Calculated properties

Mo3Ba4O10 [P2_1], non-spin-polarized by DFT (r2SCAN) → density 6.38 g/cm³, energy of cohesion 5.73 eV atom⁻¹, DOS at the Fermi level 0.257 per eV per atom
Zn17Ce2 [R-3m] by DFT (r2SCAN) → calculated electronic band gap 0.00 eV; vs lab value: band gap = 0 eV (a metal, no gap)
CaCu5 [P6/mmm], (11-21) surface by DFT (r2SCAN) → γ_surf 1.31 J m⁻²
Sc6Zr2N [C2/c], (010) surface by DFT (r2SCAN) → adsorption energy of intact H2 (r²SCAN) -0.14 eV
TaBe8Cd31Te40 [P1] by r²SCAN+rVV10 (remark: the magnetic order is undecided) → maximum local moment m_max 1.51 μ_B, spontaneous magnetization 0.01 T, E(lowest non-FM order) − E(FM) 0.0 meV per magnetic atom
lithium lead iodide [R-3] by r²SCAN+rVV10 → bulk modulus B 20 GPa
Bi3AsTe3 [P21/m] by the study of doping limits (r²SCAN+rVV10, against HSE06's band edges) → lowest Fermi level attainable by p-type doping, referenced to the VBM 0.54 eV
Cr7Mo [R-3m], non-spin-polarized by DFT (r2SCAN) → density 8.01 g/cm³, energy of cohesion 3.47 eV atom⁻¹, DOS at the Fermi level 0.623 per eV per atom
UCa3N4 [I4/mmm] by hybrid DFT (HSE06) → calculated smallest valence-to-conduction band separation at the same k-point 2.52 eV, calculated E_g (with SOC) 2.16 eV, density 5.87 g/cm³, signed distance to the hull of all other phases (positive above) -90 meV per atom
(101)-oriented RuNiS4 surface [P2_1/c] by DFT (r2SCAN) → γ_surf 1.07 J m⁻²
ordered ZnTe0.25Se0.75 [R3m], point defect C(i) by r²SCAN+rVV10 (remark: with the framework broken) → binding energy for single-C insertion -5.16 eV
(110)-oriented orthorhombic iron disilicide surface by HSE06, as a correction to r²SCAN+rVV10 → HSE06 depth of the valence band maximum below the vacuum level 5.10 eV, HSE06 electron affinity 3.47 eV; vs lab value: FeSi2 (β, Cmce): ionisation energy = 4.71 eV (n-type film, epitaxial on Si(111), photoelectron threshold)